Simulation summary

ZnGaInO4 (P2/m), Ga self-interstitial (Ga_{i}), Ga and Zn ordered in rows, charge +3, atom: Zn with 5 O at 1.89 to 2.28 Å, 2 Ga at 2.61 to 2.62 Å and 3 In at 2.70 to 2.75 Å, part of the defect / r²SCAN ΔSCF (remark: such values missed their lab check, which had only other elements; metastable, as the same atoms form a lower defect) / Zn 2p XPS chemical shift relative to the defect-free host 2.04 eV / Zn 2p BE shift due to initial-state effects, relative to the perfect lattice 2.48 eV / final-state contribution to the Zn 2p core-level shift relative to the perfect crystal -0.44 eV